According to TPSS, Mg4SnSiGe2O12 in P1 (remark: doubtful: it includes the strain energy of another functional's geometry) has an energy of mixing from Mg2SnGeO6 and Mg2SiGeO6 in the Cm structure of -20.97 meV/atom.